At the GGA-PBEsol level, hexagonal intermetallic NiAuCu3In [P-6m2, #187] shows a volume of 13.7 Å³/atom.

At the r²SCAN level, orthorhombic silver tin bismuth telluride (Ag2SnBiTe4) [Imma, #74] (ordering with Imma symmetry, 62% of pairs unlike) shows a volume of 28.9 Å³/atom.

According to HISS, Au5Zn3 [P4/mmm] (at 20 GPa) has a volume of 14.5 Å³/atom.

According to r²SCAN, trigonal intermetallic Ta2W9Mo [P-3m1, #164] ((11-20)-plane biaxial strain: -1.6%) has a volume of 15.9 Å³/atom.